DFT results

When the etch step (*O)Si(CH3)3 + HF(g) → (*O)SiF(CH3)2 + CH4(g) (HF replacing CH3) on α-cristobalite SiO2(101) with mixed OSiMe3/OH termination (2.4 and 2.4 nm⁻², respectively) (1.63 nm² supercell) is calculated with r²SCAN+rVV10, the Si-F separation at the saddle point (bond formed in the reaction) is 2.03 Å, the C-H separation at the saddle point (bond formed in the reaction) is 1.28 Å, the F-H separation at the saddle point (bond broken in the reaction) is 1.25 Å, the Si-C separation at the saddle point (bond broken in the reaction) is 2.15 Å and the lower bound on the magnitude of the transition-state imaginary frequency is 722 1/cm.
When the etch step (*Si)2SiF2 + HF(g) → (*Si)SiF3 + *SiH (HF breaking the Si-Si back bond; once the site has reacted with 1 F2) on Si(100)-(2×1), with one F on each dimer atom (1.18 nm² cell) is calculated with r²SCAN+rVV10, the Si-F separation at the saddle point (bond formed in the reaction) is 1.82 Å, the Si-H separation at the saddle point (bond formed in the reaction) is 1.87 Å, the F-H separation at the saddle point (bond broken in the reaction) is 1.10 Å, the Si–Si distance at the saddle point, bond broken by the reaction is 2.78 Å and the lower bound on the magnitude of the transition-state imaginary frequency is 662 1/cm.
When the etch step (*N)2(*NH)Si(CH3) + HF(g) → (*N)2SiF(CH3)···*NH2 (HF adding across the Si-N back bond (to *NH)) on NH2/NH-terminated β-Si3N4(0001) (6.0 NH2/nm², 6.0 NH/nm²) (cell area 1.50 nm²) is calculated with r²SCAN+rVV10, the Si-F distance at the transition state (a bond that the reaction forms) is 2.24 Å, the N-H distance at the transition state (a bond that the reaction forms) is 1.03 Å, the scissile F–H bond length in the transition structure is 1.75 Å and the TS imaginary frequency (lower bound) is 213 1/cm.